Calculated properties

Pd4Al3Ge (space group R3) by G0W0 from r2SCAN -> inelastic lifetime τ of 2 eV electrons in the G0W0 approximation 11.8 fs, G0W0 electron inelastic mean free path at 2 eV 6.1 nm, G0W0 electron inelastic mean free path at 5 eV 2.6 nm, G0W0 hole lifetime at 2 eV 12.4 fs, G0W0 hole inelastic mean free path at 2 eV 4.45 nm
InBa (space group Cmcm), start: r²SCAN by G0W0 from r2SCAN -> inelastic lifetime τ of 2 eV electrons in the G0W0 approximation 3.4 fs, G0W0 electron inelastic mean free path at 2 eV 1.8 nm, G0W0 hole lifetime at 2 eV 1.8 fs, G0W0 hole inelastic mean free path at 2 eV 0.7 nm, G0W0 electron inelastic mean free path at 5 eV 0.6 nm
TaSc₃N₄ (space group Cmmm) by G0W0 from r2SCAN -> inelastic lifetime τ of 2 eV electrons in the G0W0 approximation 5.9 fs, G0W0 electron inelastic mean free path at 2 eV 3.6 nm, G0W0 electron inelastic mean free path at 5 eV 1.0 nm, G0W0 hole lifetime at 2 eV 5.1 fs, G0W0 hole inelastic mean free path at 2 eV 3.5 nm
beta1-Ni₃Si by G0W0 from r2SCAN -> inelastic lifetime τ of 2 eV electrons in the G0W0 approximation 7.2 fs, G0W0 electron inelastic mean free path at 2 eV 6.6 nm, G0W0 electron inelastic mean free path at 5 eV 1.7 nm, G0W0 hole lifetime at 2 eV 2.4 fs, G0W0 hole inelastic mean free path at 2 eV 0.4 nm
La4ZrN4 (space group R-3m) by G0W0 from r2SCAN -> inelastic lifetime τ of 2 eV electrons in the G0W0 approximation 4.8 fs, G0W0 electron inelastic mean free path at 2 eV 0.8 nm, G0W0 electron inelastic mean free path at 5 eV 0.3 nm
ZrTe2 (space group P-3m1) by G0W0 from r2SCAN -> inelastic lifetime τ of 2 eV electrons in the G0W0 approximation 4.4 fs, G0W0 electron inelastic mean free path at 2 eV 1.7 nm, G0W0 electron inelastic mean free path at 5 eV 1.5 nm, G0W0 hole lifetime at 2 eV 7.3 fs, G0W0 hole inelastic mean free path at 2 eV 3.05 nm
Ga₃Y₃Si (space group Imm2) by G0W0 from r2SCAN -> inelastic lifetime τ of 2 eV electrons in the G0W0 approximation 6.5 fs, G0W0 electron inelastic mean free path at 2 eV 2.9 nm, G0W0 electron inelastic mean free path at 5 eV 0.6 nm, G0W0 hole lifetime at 2 eV 4.4 fs, G0W0 hole inelastic mean free path at 2 eV 1.6 nm
Au₂Ir₃ (space group R-3m), start: r²SCAN by G0W0 from r2SCAN -> inelastic lifetime τ of 2 eV electrons in the G0W0 approximation 4.0 fs, G0W0 electron inelastic mean free path at 2 eV 4.3 nm, G0W0 hole lifetime at 2 eV 3.7 fs, G0W0 hole inelastic mean free path at 2 eV 1.7 nm, G0W0 electron inelastic mean free path at 5 eV 2.41 nm
Al₃AgY₂ (space group Cm) by G0W0 from r2SCAN -> inelastic lifetime τ of 2 eV electrons in the G0W0 approximation 6.0 fs, G0W0 electron inelastic mean free path at 2 eV 2.1 nm, G0W0 electron inelastic mean free path at 5 eV 0.6 nm, G0W0 hole lifetime at 2 eV 4.1 fs, G0W0 hole inelastic mean free path at 2 eV 2.1 nm
Ag₂PSe₄ (space group I-42m), start: r²SCAN by G0W0 from r2SCAN -> inelastic lifetime τ of 2 eV electrons in the G0W0 approximation 8.4 fs, G0W0 electron inelastic mean free path at 2 eV 1.5 nm, G0W0 hole lifetime at 2 eV 1.2 fs, G0W0 hole inelastic mean free path at 2 eV 0.303 nm, G0W0 electron inelastic mean free path at 5 eV 0.7 nm
Rh₂Mg (space group P6₃/mmc), start: r²SCAN by G0W0 from r2SCAN -> inelastic lifetime τ of 2 eV electrons in the G0W0 approximation 5.3 fs, G0W0 electron inelastic mean free path at 2 eV 3.3 nm, G0W0 hole lifetime at 2 eV 2.9 fs, G0W0 hole inelastic mean free path at 2 eV 1.0 nm, G0W0 electron inelastic mean free path at 5 eV 1.4 nm
PdMg₂Sr (space group Cmcm) by G0W0 from r2SCAN -> inelastic lifetime τ of 2 eV electrons in the G0W0 approximation 4.9 fs, G0W0 electron inelastic mean free path at 2 eV 1.7 nm, G0W0 electron inelastic mean free path at 5 eV 0.6 nm, G0W0 hole lifetime at 2 eV 4.6 fs, G0W0 hole inelastic mean free path at 2 eV 2.2 nm
Cd₄PtSr (space group P-6m2) by G0W0 from r2SCAN -> inelastic lifetime τ of 2 eV electrons in the G0W0 approximation 8.09 fs, G0W0 electron inelastic mean free path at 2 eV 6.6 nm, G0W0 electron inelastic mean free path at 5 eV 1.4 nm, G0W0 hole lifetime at 2 eV 9.4 fs, G0W0 hole inelastic mean free path at 2 eV 2.7 nm
Au₂Mg₃ (space group I4/mmm) by G0W0 from r2SCAN -> inelastic lifetime τ of 2 eV electrons in the G0W0 approximation 9.7 fs, G0W0 electron inelastic mean free path at 2 eV 11.8 nm, G0W0 electron inelastic mean free path at 5 eV 2.9 nm, G0W0 hole lifetime at 2 eV 8.1 fs, G0W0 hole inelastic mean free path at 2 eV 8.9 nm
As₃Se₄ (space group C2/m) by G0W0 from r2SCAN -> inelastic lifetime τ of 2 eV electrons in the G0W0 approximation 5.9 fs, G0W0 electron inelastic mean free path at 2 eV 3.3 nm, G0W0 electron inelastic mean free path at 5 eV 1.4 nm, G0W0 hole lifetime at 2 eV 12.3 fs, G0W0 hole inelastic mean free path at 2 eV 5.5 nm
GaHf₂C (space group P6₃/mmc) by G0W0 from r2SCAN -> inelastic lifetime τ of 2 eV electrons in the G0W0 approximation 9.1 fs, G0W0 electron inelastic mean free path at 2 eV 5.9 nm, G0W0 electron inelastic mean free path at 5 eV 1.0 nm, G0W0 hole lifetime at 2 eV 5.5 fs, G0W0 hole inelastic mean free path at 2 eV 2.1 nm
Ti3Sn (space group Cmcm) by G0W0 from r2SCAN -> inelastic lifetime τ of 2 eV electrons in the G0W0 approximation 3.8 fs, G0W0 electron inelastic mean free path at 2 eV 0.5 nm, G0W0 electron inelastic mean free path at 5 eV 0.3 nm, G0W0 hole lifetime at 2 eV 3.4 fs, G0W0 hole inelastic mean free path at 2 eV 0.5 nm
CdPd (space group P4/mmm) by G0W0 from r2SCAN -> inelastic lifetime τ of 2 eV electrons in the G0W0 approximation 13.5 fs, G0W0 electron inelastic mean free path at 2 eV 20.2 nm, G0W0 electron inelastic mean free path at 5 eV 4.1 nm, G0W0 hole lifetime at 2 eV 15.8 fs, G0W0 hole inelastic mean free path at 2 eV 3.7 nm
Mo₇Nb (space group Fm-3m) by G0W0 from r2SCAN -> inelastic lifetime τ of 2 eV electrons in the G0W0 approximation 5.5 fs, G0W0 electron inelastic mean free path at 2 eV 3.2 nm, G0W0 electron inelastic mean free path at 5 eV 0.8 nm, G0W0 hole lifetime at 2 eV 3.8 fs, G0W0 hole inelastic mean free path at 2 eV 2.0 nm
ScSi (space group Pnma) by G0W0 from r2SCAN -> inelastic lifetime τ of 2 eV electrons in the G0W0 approximation 5.9 fs, G0W0 electron inelastic mean free path at 2 eV 2.0 nm, G0W0 electron inelastic mean free path at 5 eV 0.4 nm, G0W0 hole lifetime at 2 eV 7.1 fs, G0W0 hole inelastic mean free path at 2 eV 2.3 nm
Ba4As3 (space group I-43d) by G0W0 from r2SCAN -> inelastic lifetime τ of 2 eV electrons in the G0W0 approximation 10.7 fs, G0W0 electron inelastic mean free path at 2 eV 1.7 nm, G0W0 electron inelastic mean free path at 5 eV 0.49 nm
AgLi₃Ge (space group Cmcm) by G0W0 from r2SCAN -> inelastic lifetime τ of 2 eV electrons in the G0W0 approximation 5.6 fs, G0W0 electron inelastic mean free path at 2 eV 4.0 nm, G0W0 electron inelastic mean free path at 5 eV 1.7 nm, G0W0 hole lifetime at 2 eV 2.9 fs, G0W0 hole inelastic mean free path at 2 eV 1.6 nm
AlTiIr₂ (space group I4/mmm) by G0W0 from r2SCAN -> inelastic lifetime τ of 2 eV electrons in the G0W0 approximation 2.9 fs, G0W0 electron inelastic mean free path at 2 eV 1.2 nm, G0W0 electron inelastic mean free path at 5 eV 1.1 nm, G0W0 hole lifetime at 2 eV 13.9 fs, G0W0 hole inelastic mean free path at 2 eV 5.8 nm
HfZrSb (space group P4/nmm), start: r²SCAN by G0W0 from r2SCAN -> inelastic lifetime τ of 2 eV electrons in the G0W0 approximation 6.9 fs, G0W0 electron inelastic mean free path at 2 eV 2.6 nm, G0W0 hole lifetime at 2 eV 4.6 fs, G0W0 hole inelastic mean free path at 2 eV 1.1 nm, G0W0 electron inelastic mean free path at 5 eV 0.6 nm
LuCu4In (space group F-43m) by G0W0 from r2SCAN -> inelastic lifetime τ of 2 eV electrons in the G0W0 approximation 19.2 fs, G0W0 electron inelastic mean free path at 2 eV 7.2 nm, G0W0 electron inelastic mean free path at 5 eV 1.78 nm, G0W0 hole lifetime at 2 eV 22.1 fs, G0W0 hole inelastic mean free path at 2 eV 4.4 nm
Heusler AlZrPd₂ (space group Fm-3m) by G0W0 from r2SCAN -> inelastic lifetime τ of 2 eV electrons in the G0W0 approximation 6.0 fs, G0W0 electron inelastic mean free path at 2 eV 2.02 nm, G0W0 electron inelastic mean free path at 5 eV 1.1 nm, G0W0 hole lifetime at 2 eV 5.0 fs, G0W0 hole inelastic mean free path at 2 eV 2.9 nm
CdAg₄Sr (space group Cmmm), start: r²SCAN by G0W0 from r2SCAN -> inelastic lifetime τ of 2 eV electrons in the G0W0 approximation 5.39 fs, G0W0 electron inelastic mean free path at 2 eV 4.2 nm, G0W0 hole lifetime at 2 eV 5.3 fs, G0W0 hole inelastic mean free path at 2 eV 4.9 nm, G0W0 electron inelastic mean free path at 5 eV 1.2 nm
Cu₃Ir (space group R-3m) by G0W0 from r2SCAN -> inelastic lifetime τ of 2 eV electrons in the G0W0 approximation 7.9 fs, G0W0 electron inelastic mean free path at 2 eV 7.5 nm, G0W0 electron inelastic mean free path at 5 eV 2.3 nm, G0W0 hole lifetime at 2 eV 8.2 fs, G0W0 hole inelastic mean free path at 2 eV 1.6 nm
Al₂YGe₂ (space group P-3m1) by G0W0 from r2SCAN -> inelastic lifetime τ of 2 eV electrons in the G0W0 approximation 7.2 fs, G0W0 electron inelastic mean free path at 2 eV 4.5 nm, G0W0 electron inelastic mean free path at 5 eV 1.24 nm, G0W0 hole lifetime at 2 eV 17.5 fs, G0W0 hole inelastic mean free path at 2 eV 10.0 nm
Tc₃NaAs₂ (space group P6/mmm), start: r²SCAN by G0W0 from r2SCAN -> inelastic lifetime τ of 2 eV electrons in the G0W0 approximation 4.4 fs, G0W0 electron inelastic mean free path at 2 eV 1.68 nm, G0W0 hole lifetime at 2 eV 2.9 fs, G0W0 hole inelastic mean free path at 2 eV 0.7 nm, G0W0 electron inelastic mean free path at 5 eV 0.8 nm
KCu4As2 (space group R-3m) by G0W0 from r2SCAN -> inelastic lifetime τ of 2 eV electrons in the G0W0 approximation 11.2 fs, G0W0 electron inelastic mean free path at 2 eV 5.9 nm, G0W0 electron inelastic mean free path at 5 eV 1.5 nm, G0W0 hole lifetime at 2 eV 6.9 fs, G0W0 hole inelastic mean free path at 2 eV 0.83 nm
Ga₃Ba₃Si (space group Imm2), start: r²SCAN by G0W0 from r2SCAN -> inelastic lifetime τ of 2 eV electrons in the G0W0 approximation 3.6 fs, G0W0 electron inelastic mean free path at 2 eV 1.5 nm, G0W0 hole lifetime at 2 eV 2.3 fs, G0W0 hole inelastic mean free path at 2 eV 0.7 nm, G0W0 electron inelastic mean free path at 5 eV 0.7 nm